DFT results

We ran GGA-PBEsol on KTl3Br4 in Pm-3m and found that its average ε∞ is 4.606, its directionally averaged long-wavelength refractive index is 2.146 and its extraordinary minus ordinary refractive index is 0.000. We ran GGA-PBEsol on BaNa2SiTe4 in I-42m (on the lattice of Na2BaSiSe4) (remark: doubtful) and found that its average ε∞ is 7.720 and its directionally averaged long-wavelength refractive index is 2.779. We ran N12 on 3C-aluminum nitride and found that its average ε∞ is 4.540, its directionally averaged long-wavelength refractive index is 2.131 and its extraordinary minus ordinary refractive index is 0.000. When it is measured, the electronic permittivity is 4.2 (zinc blende). When AlN (wurtzite, P63mc) is measured, the refractive index is 2.1 (at 555 nm, 300 K). We ran GGA-PBEsol on CuIrS4Sn in Imma (remark: doubtful) and found that its average ε∞ is 11.81, its lattice thermal conductivity (κxx + κyy + κzz)/3 at 300 K is 8.670 W/mK, its mean κ_lat of the monoisotopic crystal at T = 300 K is 8.817 W/mK and its directionally averaged long-wavelength refractive index is 3.437.